## TlCaH in #129
DFT-r2SCAN results
states at the Fermi level per eV per atom of its element (Ca 3d): 0.20
states at the Fermi level per eV per atom of its element (Tl 6s): 0.047
states at the Fermi level per eV per atom of its element (Tl 6p): 0.45
states at the Fermi level per eV per atom of its element (H 1s): 0.017

## AlMoW3 in #12
DFT-r2SCAN results
interband ε2 (0.5 eV): 39
interband ε2 (0.75 eV): 38
interband ε2 (1 eV): 30
interband ε2 (1.25 eV): 27
interband ε2 (1.5 eV): 29
interband ε2 (2 eV): 33

## Zn6Au5Rh in #71
DFT-r2SCAN results
plasma frequency: 6.92 eV
rms Fermi velocity: 9.58 ×10⁵ m/s
resistivity times mean free path: 10.3 ×10⁻¹⁶ Ω m²
lowest plasma frequency: 6.34 eV
highest plasma frequency: 7.21 eV
resistivity times mean free path along best axis: 9.19 ×10⁻¹⁶ Ω m²

## Re2CaBa3N6 in #164
r2SCAN shifted to the HSE06 gap results
refractive index at 589 nm (across c): 2.46
refractive index at 589 nm (along c): 2.38

## C22H36MnN6O12 in #2
r2SCAN+rVV10 results
effective density of valence states at 300 K: 6.5e+20 per cm³
distance to the next valence band of its spin: 0.46 eV
distance to the valence top of the other spin: 1.68 eV

## PtCdNa2O4 in #10
DFT-r2SCAN results
energy above hull: 43 meV/atom
cohesive energy: 3.81 eV/atom
density: 7.21 g/cm³
formation energy with spin-orbit coupling: -1.284 eV/atom

## Ba3Pt2Zn4 in C2/m
DFT-r2SCAN results
permittivity at 633 nm (ε1): -6.7
permittivity at 633 nm (ε2): 12

## Pd3RhMg4 in #166
DFT-r2SCAN results
interband ε2 (0.5 eV): 64
interband ε2 (0.75 eV): 40
interband ε2 (1 eV): 28
interband ε2 (1.25 eV): 23
interband ε2 (1.5 eV): 20
interband ε2 (2 eV): 14

## BaSiB2O6 in #148
DFT-r2SCAN results
quadrupole coupling size (O): 5.37 MHz
highest NQR line (O): 1.44 MHz

## AgBaTeF in #129
r2SCAN+rVV10 results
mean Bader basin volume (Ag): 21.5 Å³
mean Bader basin volume (Ba): 25.1 Å³
mean Bader basin volume (Te): 36.5 Å³
mean Bader basin volume (F): 14.8 Å³

## CrFeCuO4 in #91
r2SCAN+U results
site moments (Cu): -0.64 μB
site moments (Fe): 3.97 μB

## SrIrGa in P-6m2
DFT-r2SCAN results
interband ε2 (0.5 eV): 66
interband ε2 (0.75 eV): 29
interband ε2 (1 eV): 10
interband ε2 (1.25 eV): 6.4
interband ε2 (1.5 eV): 9.1
interband ε2 (2 eV): 23